Simulation summary

Ti5Ga11 (P4mm), niobium substituting for titanium (NbTi) (site 5 of 5), 10% Nb-doped
functional: HISS
density of electronic states g(E) within roughly 0.4 eV on either side of the Fermi level: 0.229 states/eV per atom

beta′-molybdic oxide, rhenium substituting for molybdenum (ReMo) (site 2 of 2), site fraction 1/8
functional: r2SCAN+rVV10
substitution energy E_sub: 1.5 eV

Y2GeAs (Cmcm), (010) surface plane, 11.1 Å thick film
functional: mBEEF
density of electronic states g(E) within roughly 0.2 eV on either side of the Fermi level: 0.384 states/eV per atom

La4NS3Cl3 (P6_3mc), germanium substituting for nitrogen (GeN), site fraction 1/4
functional: r2SCAN meta-GGA
net spin magnetization integrated over the cell: 1 Bohr magnetons
maximum local spin moment: 0.365 Bohr magnetons

BaPt2Sb2 (C2/m)
functional: DFT (PBEsol)
calculated bandgap energy: 0.0 eV
lab value: band gap 0 eV (monoclinic variant of CaBe2Ge2 type, a metal, no gap)

Li2InGaTe4 (I-4), neutral Ga-on-Li antisite (site 2 of 2), 40-atom cell, from the pure elements
functional: PET-OMAD-S (machine-learned potential)
defect formation enthalpy ΔHf: 1.9 eV

RhSi3As2 (P1), palladium substituting for rhodium (PdRh) (site 2 of 2), site fraction 1/6
functional: DFT (PBEsol)
calculated widest DOS gap near the Fermi level EF: 0.209 eV
calculated energy of the lowest unoccupied state relative to the highest occupied state: 0.000 eV

ZrTaW14 (Cmmm)
functional: r2SCAN meta-GGA
a-axis lattice constant: 6.376 angstrom
lattice parameter b: 9.049 angstrom
c: 9.026 angstrom

MgCd3Zn2Te2S4 (Cm)
functional: DFT (PBEsol)
conduction-band effective mass: 0.13 m_0

KICl2 (potassium dichloroiodate(I)) (R-3m), neutral hydrogen interstitial defect (H_i), vs. pure elements, 28 atoms/cell
functional: HSE06 hybrid DFT
defect formation enthalpy ΔHf: 0.5 eV

ordered Sn0.5Ge0.5S0.5Te0.5 (Pm)
functional: HSE06 hybrid DFT
calculated energy of the lowest unoccupied state relative to the highest occupied state: 0.117 eV

Fe3Co4Pt (I4/mmm), neutral vacancy on the cobalt sublattice (VCo), vs. pure elements, 32 atoms/cell
functional: PET-OMat-S (machine-learned potential)
defect formation enthalpy ΔHf: 1.3 eV